Crystal  System  Theory  Remark  Core-level Ga 2p3/2 binding-energy shift (relative to the substrate's own line) [eV]  Initial-state part of the Ga 2p3/2 shift (relative to the substrate's own line) [eV]  Final-state (screening) part of the Ga 2p3/2 shift (relative to the substrate's own line) [eV]
amorphous InGaZnO4 surface with OH at an areal density of 6.9 nm⁻²  surface Ga atom (bonded to 4 O, and to Cl of the adsorbate; 2.0 Å below the adsorbate-free surface's top heavy atom) beside reacted SiCl4 (split into Cl3Si (on O) and Cl (on Ga)), 0.86 nm⁻² coverage  r2SCAN ΔSCF on r2SCAN+rVV10 geometries  its lab check passed, but had no case like this; one small patch, and a learned potential made the glass; the surface is metastable, as it has a lower form; other products may be lower  0.25  0.00  0.25